DFT results

crystal	case	method	remark	transition-state destabilisation relative to the clean surface, both energies referenced to the gas (positive = less stable) [eV]
CH3CH2OH* dissociation to CH3CH2O* and H* on the Mo(110) surface at a Cp precoverage of 2.3 nm⁻²	simulation cell of 1.75 nm² in the surface plane	RPBE//rev-vdW-DF2	the clean surface's cell may differ in width	0.51